Relaxed structures from a DFT study of the gas-phase ligand exchange GaH(C2H5)2 + AlH3 → GaH2(C2H5) + AlH2(C2H5)

They can include metastable forms and fragments. Learned potentials proposed many of the starting structures.

The products' complex (1 Al, 4 C, 1 Ga and 14 H atoms, singlet), relaxed in ωB97X-D3(BJ):
20
pbc="F F F"
Ga 0.429 0.996 -0.734
C 0.888 -2.353 1.173
H 0.498 -3.327 0.824
H 0.927 -2.441 2.275
C 2.296 -2.112 0.609
H 3.003 -2.912 0.889
H 2.721 -1.161 0.971
H 2.289 -2.055 -0.492
C -0.899 2.369 -1.182
H -0.51 3.341 -0.831
H -0.944 2.448 -2.282
C -2.292 2.103 -0.602
H -2.269 2.045 0.498
H -3.01 2.895 -0.874
H -2.705 1.147 -0.962
H 1.937 0.894 -1.115
Al -0.415 -0.975 0.716
H 0.283 0.608 0.967
H -0.289 -0.581 -0.983
H -1.94 -0.929 1.135

The reactants' complex (1 Al, 4 C, 1 Ga and 14 H atoms, singlet), relaxed in ωB97X-D3(BJ):
20
pbc="F F F"
Ga 0.37 0.117 -0.059
C 1.718 -1.251 0.353
H 2.408 -0.826 1.103
H 2.327 -1.404 -0.554
C 1.142 -2.582 0.846
H 1.932 -3.319 1.064
H 0.469 -3.034 0.099
H 0.55 -2.452 1.766
C 0.527 1.97 -0.693
H 1.164 2.516 0.024
H 1.096 1.953 -1.639
C -0.81 2.692 -0.884
H -1.381 2.743 0.057
H -0.674 3.727 -1.241
H -1.45 2.174 -1.616
H -0.844 0.091 1.243
Al -2.08 -0.669 0.305
H -3.231 0.367 -0.002
H -2.303 -2.148 0.814
H -0.931 -0.665 -0.987
